{"formula": "CuAu-ordered GaAlAs2", "sg": "P-4m2", "case": "Re on Ga's site, an ordered alloy", "xc": "DD-RSH-CAM", "remark": "spin-orbit coupling matters here, and is left out; less sure for a partly filled d or f shell; a charge may not be stable", "(2+/1+) thermodynamic transition level above the valence band edge [eV]": 0.12, "(2+/1+) thermodynamic transition level below the conduction band edge [eV]": 1.89}
{"formula": "monoclinic hafnium oxide", "case": "Hf-site Ir", "xc": "r2SCAN with HSE06 band edges", "remark": "spin-orbit coupling matters here, and is left out; less sure for a partly filled d or f shell; an unsure finite-size correction; the host's gap may be too narrow", "(3-/5-) thermodynamic transition level above the valence band edge [eV]": 5.18, "(3-/5-) thermodynamic transition level below the conduction band edge [eV]": 0.50}
{"formula": "rhombohedral perovskite lanthanum aluminate", "case": "O-site N neighboring a missing La atom, in its lowest form at each charge", "xc": "r²SCAN", "remark": "its two charges lie on unlike sites or axes; not checked against measurements", "(1+/3-) thermodynamic transition level above the valence band edge [eV]": 1.17}
{"formula": "wurtzite GaN", "sg": "P63mc", "case": "Al on Ga's site next to Be on Ga's site, net spin 1 μB at charge 0 and 0 μB at charge -1", "xc": "DD-r2SCAN", "(0/1-) thermodynamic transition level above the valence band edge [eV]": 0.75, "(0/1-) thermodynamic transition level below the conduction band edge [eV]": 2.94}
{"formula": "wurtzite AlN", "sg": "P63mc", "case": "C on N's site next to Ca on Al's site, in its lowest form at each charge", "xc": "HSE", "remark": "its two charges lie on unlike sites or axes; not checked against measurements", "(0/1-) thermodynamic transition level above the valence band edge [eV]": 1.37, "pressure coefficient of the (0/-1) charge transition level with respect to the valence band edge [meV/GPa]": 9, "pressure coefficient of the (0/-1) transition level relative to the conduction band, as depth below the CBM [meV/GPa]": 35}
{"formula": "cubic lanthanum oxide", "sg": "Ia-3", "case": "Pd interstitial", "xc": "HSE", "remark": "a lower state may be missing; the guest may have taken a host atom's site; less sure for a partly filled d or f shell; r2SCAN misplaces the host's 4f levels; the host's gap may be too narrow; this method missed its lab check", "(0/2-) thermodynamic transition level above the valence band edge [eV]": 4.24, "(0/2-) thermodynamic transition level below the conduction band edge [eV]": 0.70}
{"formula": "P on N's site beside a vacancy of N in free-standing monolayer h-BN", "xc": "HSE", "remark": "such values missed their lab check", "(1+/0) thermodynamic transition level above the valence band edge [eV]": 1.72, "ε(+1/0) − E_vac [eV]": -4.84, "(0/1-) thermodynamic transition level above the valence band edge [eV]": 3.96, "ε(0/-1) − E_vac [eV]": -2.61}
{"formula": "cubic boron arsenide", "sg": "F-43m", "case": "B-site Sc, in its lowest form at each charge", "xc": "r²SCAN", "remark": "one charge would lose its carrier to a band; not checked against measurements", "(1+/0) thermodynamic transition level above the valence band edge [eV]": -0.08, "pressure coefficient of the (+1/0) charge transition level with respect to the valence band edge [meV/GPa]": -10, "pressure coefficient of the (+1/0) transition level relative to the conduction band, as depth below the CBM [meV/GPa]": 3}